DD-PBE0 on HSE06 geometries gives the Mg<sub>Si</sub>-V<sub>O</sub> associate in α-quartz SiO<sub>2</sub> (space group P3<sub>2</sub>21) (charge -1, spin 1/2, about C1 symmetry, nucleus: O with 2 Si at 1.61 Å, 1.61 Å from the atom with the most spin) an isotropic ¹⁷O hyperfine coupling a of -80.4 MHz, an axial ¹⁷O hyperfine coupling b (A∥ = a + 2b) of -7.95 MHz, a quadrupole coupling eQVzz/h of ¹⁷O of -5.60 MHz and a net spin on the atom (in its Voronoi cell) of 0.053 electrons.
HSE gives the Ti<sub>Hf</sub>-V<sub>O</sub> associate in monoclinic HfO<sub>2</sub> (space group P2<sub>1</sub>/c) (charge +1, spin 1/2, on the O site with 3 Hf at a mean 2.08 Å, about C1 symmetry, nucleus: O with 1 Ti at 1.96 Å and 2 Hf at 2.09 to 2.15 Å, 1.96 Å from the atom with the most spin) an isotropic ¹⁷O hyperfine coupling a of 5.01 MHz, an axial ¹⁷O hyperfine coupling b (A∥ = a + 2b) of -1.79 MHz, a quadrupole coupling eQVzz/h of ¹⁷O of -1.30 MHz, a field-gradient asymmetry η of 0.86, a net spin on the atom (in its Voronoi cell) of 0.000 electrons and a net s spin on the atom (in its PAW sphere) of -0.001 electrons.
HSE gives C on Al's site next to a vacancy of O in α-Al2O3 (space group R-3c) (charge 0, spin 1/2, about C1 symmetry, nucleus: O with 1 C at 1.47 Å and 3 Al at 1.90 to 2.21 Å, 1.47 Å from the atom with the most spin) (remark: this charge is never the stable one) an isotropic ¹⁷O hyperfine coupling a of -10.1 MHz, an axial ¹⁷O hyperfine coupling b (A∥ = a + 2b) of -9.00 MHz, a quadrupole coupling eQVzz/h of ¹⁷O of -7.55 MHz, a field-gradient asymmetry η of 0.34, a net spin on the atom (in its Voronoi cell) of 0.047 electrons and a net s spin on the atom (in its PAW sphere) of 0.001 electrons.